Calculated properties

α-Al2O3 (0001), clean surface, reaction AlCl3* + CH3CN(g) → AlCl3(CH3CN)* at a top Al atom (originally bonded to 3 O), simulation cell with a 1.37 nm² cross-section parallel to the surface; RPBE//r2SCAN+rVV10 (remark: not checked against measurements; a state may be metastable); ΔE of ligand uptake: 1.93 eV
fluorinated anatase TiO2(101), with 10.3 F per nm², reaction TiI* + F* + HI(g) → TiI2* + HF(g) at a top Ti atom (originally bonded to 4 O and 2 F), 1.16 nm² cell; RPBE//r2SCAN+rVV10 (remark: not checked against measurements; a state may be metastable); ΔE of ligand uptake: 1.03 eV